Simulation summary

CuCo (space group R-3m), at 2 GPa by MACE-MPA-0 (machine-learned potential) -> enthalpy difference with respect to the P3m1 structure 73.91 meV per atom